1. Hf2Mn3Ni in R-3m, (11-23) surface: r2SCAN meta-GGA work function 3.99 eV